Simulation summary

crystal	theory	DOS within ~0.2 eV of EF [states/eV per atom]
A15 tantalum	optB86b-vdW	1.001